Calculated properties

formula	case	functional	remark	result
beta-gallium sesquioxide	C dopant on an O site (C$_\text{O}$), charge -1, spin 1/2, on the O site with 3 Ga at a mean 1.87 Å, about Cs symmetry, nucleus: Ga with 6 O at 1.94 to 2.12 Å, 3.43 Å from the atom with the most spin	HSE06 hybrid DFT	the isotropic part lacks core polarization	smallest-magnitude principal value of the ⁶⁹Ga hyperfine tensor -6.50 MHz; gallium-69 hyperfine parameter along the principal axis of second-strongest coupling -7.51 MHz; ⁶⁹Ga A-tensor eigenvalue of largest magnitude -7.53 MHz
reaction Cu(acac)2* + H* → Cu(acac)* + Hacac* on Al-terminated θ-CuAl2(001)	Hacac: acetylacetone (enol), acac: acetylacetonate	harmonic transition-state theory on RPBE//rev-vdW-DF2	the surface itself rearranges	log10 of the forward rate coefficient in s⁻¹ per surface site at 200 °C, for unit coverages of the reactants -9.0; log10 of the forward rate coefficient in s⁻¹ per surface site at 300 °C, for unit coverages of the reactants -5.0; log10 of the forward rate coefficient in s⁻¹ per surface site at 400 °C, for unit coverages of the reactants -2.2